Simulation summary

compound; system; method; remark; O K-edge absorption cross section at the 1st of 3 peaks [Mb]; X-ray absorption cross-section σ at the 2nd of 3 O K-edge peaks [Mb]; O K-edge NEXAFS cross section at the 3rd of 3 maxima [Mb]
low-density non-crystalline InGaZnO4 (mass density 5.24 g/cm³); O atom (neighbours Zn at 1.98 Å (which has 4 O), In at 2.15 Å (4 O), In at 2.20 Å (5 O), In at 2.42 Å (6 O)), defect-free, quenched sample 5, rearranged to a lower-energy structure, broadened by 1 eV, energy axis aligned to the experimental ZnO peak; LAK with a full core hole on r2SCAN geometries; "not checked against measurements; a learned potential made the glass"; 0.88; 1.01; 0.43